1. Nb₄Ni₂C (#227): r²SCAN N(E_F) 1.04 per eV per atom